DFT results

## Tm$_{2}$Mn$_{12}$InSn$_{11}$ (P$\bar{6}$m2)
r2SCAN results
bulk elastic modulus: 61 GPa

## Sr$_{2}$Ru$_{2}$O$_{7}$ (Fd$\bar{3}$m)
r2SCAN results
bulk elastic modulus: 162 GPa

## Ba$_{2}$(O$_{2}$)F$_{2}$ (C2/m)
r2SCAN results
bulk elastic modulus: 67 GPa

## Zr$_{2}$IrAl$_{3}$ (P6$_{3}$/mmc)
r2SCAN results
bulk elastic modulus: 152 GPa